DFT results

At the ωB97X-D3(BJ) level, gaseous B(NH2)(NHtBu)2 (name: aminobis(tert-butylamino)borane) shows a B(center)–N(ligand) distance of 1.438 angstrom, a minimum N-B-N angle of 117 ° and a ∠(N–B–N)_max of 122 °.